Calculated properties

Pt2AgSi4 (R-3m)
functional: r²SCAN
interband imaginary permittivity ε″ at 0.5 eV: 33
interband imaginary permittivity ε″ at 0.75 eV: 27
interband imaginary permittivity ε″ at 1 eV: 20
interband imaginary permittivity ε″ at 1.25 eV: 22
interband imaginary permittivity ε″ at 1.5 eV: 20
interband imaginary permittivity ε″ at 2 eV: 13

YPd<sub>2</sub>Zn<sub>2</sub> (No. 139)
functional: r²SCAN
interband imaginary permittivity ε″ at 0.5 eV: 51
interband imaginary permittivity ε″ at 0.75 eV: 54
interband imaginary permittivity ε″ at 1 eV: 58
interband imaginary permittivity ε″ at 1.25 eV: 27
interband imaginary permittivity ε″ at 1.5 eV: 17
interband imaginary permittivity ε″ at 2 eV: 9.5

Ti<sub>8</sub>CuAg<sub>3</sub> (No. 123)
functional: r²SCAN
interband imaginary permittivity ε″ at 3 eV: 12
interband imaginary permittivity ε″ at 5 eV: 5.9

CaY2ScAs4 (P2/m)
functional: r²SCAN
interband imaginary permittivity ε″ at 0.5 eV: 6.9
interband imaginary permittivity ε″ at 0.75 eV: 21
interband imaginary permittivity ε″ at 1 eV: 12
interband imaginary permittivity ε″ at 1.25 eV: 13
interband imaginary permittivity ε″ at 1.5 eV: 11
interband imaginary permittivity ε″ at 2 eV: 7.5

MgAu<sub>5</sub> (No. 12)
functional: r²SCAN
interband imaginary permittivity ε″ at 0.5 eV: 51
interband imaginary permittivity ε″ at 0.75 eV: 45
interband imaginary permittivity ε″ at 1 eV: 27
interband imaginary permittivity ε″ at 1.25 eV: 17
interband imaginary permittivity ε″ at 1.5 eV: 11
interband imaginary permittivity ε″ at 2 eV: 5.0

VMoIrPt (No. 47)
functional: r²SCAN
interband imaginary permittivity ε″ at 0.5 eV: 43
interband imaginary permittivity ε″ at 0.75 eV: 36
interband imaginary permittivity ε″ at 1 eV: 35
interband imaginary permittivity ε″ at 1.25 eV: 38
interband imaginary permittivity ε″ at 1.5 eV: 39
interband imaginary permittivity ε″ at 2 eV: 42

Sc4MgAg5 (P4/mmm)
functional: r²SCAN
interband imaginary permittivity ε″ at 3 eV: 8.4
interband imaginary permittivity ε″ at 5 eV: 5.4

Mg<sub>6</sub>Au<sub>5</sub>Ge (No. 65)
functional: r²SCAN
interband imaginary permittivity ε″ at 3 eV: 3.1
interband imaginary permittivity ε″ at 5 eV: 3.6

Sc<sub>4</sub>AgAu<sub>5</sub> (No. 123)
functional: r²SCAN
interband imaginary permittivity ε″ at 3 eV: 9.0
interband imaginary permittivity ε″ at 5 eV: 8.3

V<sub>3</sub>Fe<sub>5</sub> (No. 229)
functional: r²SCAN
interband imaginary permittivity ε″ at 0.5 eV: 38
interband imaginary permittivity ε″ at 0.75 eV: 39
interband imaginary permittivity ε″ at 1 eV: 33
interband imaginary permittivity ε″ at 1.25 eV: 42
interband imaginary permittivity ε″ at 1.5 eV: 32
interband imaginary permittivity ε″ at 2 eV: 20

La<sub>3</sub>Zn<sub>2</sub>Si<sub>4</sub> (No. 12)
functional: r²SCAN
interband imaginary permittivity ε″ at 0.5 eV: 28
interband imaginary permittivity ε″ at 0.75 eV: 25
interband imaginary permittivity ε″ at 1 eV: 27
interband imaginary permittivity ε″ at 1.25 eV: 26
interband imaginary permittivity ε″ at 1.5 eV: 25
interband imaginary permittivity ε″ at 2 eV: 15

Cu<sub>5</sub>Ag<sub>4</sub> (No. 139)
functional: r²SCAN
interband imaginary permittivity ε″ at 0.5 eV: 13
interband imaginary permittivity ε″ at 0.75 eV: 5.8
interband imaginary permittivity ε″ at 1 eV: 5.8
interband imaginary permittivity ε″ at 1.25 eV: 4.8
interband imaginary permittivity ε″ at 1.5 eV: 2.8
interband imaginary permittivity ε″ at 2 eV: 4.7

Ta5Pd2 (I4/mmm)
functional: r²SCAN
interband imaginary permittivity ε″ at 3 eV: 18
interband imaginary permittivity ε″ at 5 eV: 14

LaYPt<sub>4</sub>Sn<sub>2</sub> (No. 187)
functional: r²SCAN
interband imaginary permittivity ε″ at 3 eV: 9.4
interband imaginary permittivity ε″ at 5 eV: 9.0

Ge<sub>2</sub>AsTe<sub>3</sub> (No. 71)
functional: r2SCAN+rVV10
interband imaginary permittivity ε″ at 3 eV: 6.9
interband imaginary permittivity ε″ at 5 eV: 1.1

La<sub>2</sub>Rh<sub>3</sub>GaSi<sub>4</sub> (No. 115)
functional: r²SCAN
interband imaginary permittivity ε″ at 0.5 eV: 65
interband imaginary permittivity ε″ at 0.75 eV: 37
interband imaginary permittivity ε″ at 1 eV: 30
interband imaginary permittivity ε″ at 1.25 eV: 27
interband imaginary permittivity ε″ at 1.5 eV: 19
interband imaginary permittivity ε″ at 2 eV: 14

Ba<sub>2</sub>Cu<sub>2</sub>Ga (No. 71)
functional: r²SCAN
interband imaginary permittivity ε″ at 3 eV: 7.4
interband imaginary permittivity ε″ at 5 eV: 4.7

CsSn4O8 (I4/m)
functional: r²SCAN
interband imaginary permittivity ε″ at 3 eV: 0.12
interband imaginary permittivity ε″ at 5 eV: 1.0

Li<sub>13</sub>Cd<sub>3</sub> (No. 38)
functional: r²SCAN
interband imaginary permittivity ε″ at 0.5 eV: 83
interband imaginary permittivity ε″ at 0.75 eV: 39
interband imaginary permittivity ε″ at 1 eV: 18
interband imaginary permittivity ε″ at 1.25 eV: 8.8
interband imaginary permittivity ε″ at 1.5 eV: 5.1
interband imaginary permittivity ε″ at 2 eV: 3.9

Sr<sub>2</sub>Ag<sub>4</sub>Zn<sub>3</sub>In (No. 115)
functional: r²SCAN
interband imaginary permittivity ε″ at 0.5 eV: 85
interband imaginary permittivity ε″ at 0.75 eV: 55
interband imaginary permittivity ε″ at 1 eV: 37
interband imaginary permittivity ε″ at 1.25 eV: 30
interband imaginary permittivity ε″ at 1.5 eV: 20
interband imaginary permittivity ε″ at 2 eV: 9.0

BaRh<sub>6</sub>Ga<sub>12</sub> (No. 166)
functional: r²SCAN
interband imaginary permittivity ε″ at 0.5 eV: 57
interband imaginary permittivity ε″ at 0.75 eV: 45
interband imaginary permittivity ε″ at 1 eV: 33
interband imaginary permittivity ε″ at 1.25 eV: 25
interband imaginary permittivity ε″ at 1.5 eV: 18
interband imaginary permittivity ε″ at 2 eV: 19

CaCrC (No. 129)
functional: r2SCAN+rVV10
interband imaginary permittivity ε″ at 3 eV: 7.4
interband imaginary permittivity ε″ at 5 eV: 6.9

V<sub>3</sub>WCr (No. 12)
functional: r²SCAN
interband imaginary permittivity ε″ at 0.5 eV: 71
interband imaginary permittivity ε″ at 0.75 eV: 33
interband imaginary permittivity ε″ at 1 eV: 27
interband imaginary permittivity ε″ at 1.25 eV: 26
interband imaginary permittivity ε″ at 1.5 eV: 28
interband imaginary permittivity ε″ at 2 eV: 26

B20 rhodium monosilicide
functional: r²SCAN
interband imaginary permittivity ε″ at 3 eV: 17
interband imaginary permittivity ε″ at 5 eV: 13